amorphous InGaZnO4, In atom (with a share of the trapped electrons; neighbours O at 2.17, 2.21, 2.25 and 2.27 Å; nearest metal Ga at 2.74 Å; 1.7 Å from the defect) at an O vacancy (charge 0; the missing O was bonded to 1 In, 1 Ga and 2 Zn; nearest metals In at 1.7 Å, Ga at 1.7 Å, Zn at 2.4 Å, Zn at 2.8 Å and In at 3.6 Å); HSE06 ΔSCF on r2SCAN geometries (remark: not checked against measurements; a learned potential made the glass); indium 3d core-level binding energy minus its mean value in the film without defects: -0.13 eV